compound & system & method & remark & vL along c at constant D [km/s] \\
\hline
wurtzite GaN with 4.17% of the anions replaced by As & stress-free, Ga48N46As2 cell & LDA & not checked against measurements & 7.93 \\
wurtzite ZnO:Y with 12.5% cation-site substitution and 6.25% of cation sites vacant for charge compensation & stress-free, one quasi-random Zn39Y6O48 cell & HSE06 & not checked against measurements & 6.07 \\